First-principles data

We ran PET-OMat-S (machine-learned potential) on cadmium at the zinc position (Cd_{Zn}) (8-fold site) in Ca2Ag4Zn3Al (C222) (sublattice concentration 1/9) and found that its energy of substitution is 0.11 eV.